Formula & Space group & Functional & Hole eff. mass (directional harmonic avg.) [mₑ] \\
\hline
trigonal Li$_2$NaTa$_3$O$_9$ & #164 & DFT (r2SCAN) & 1.713 \\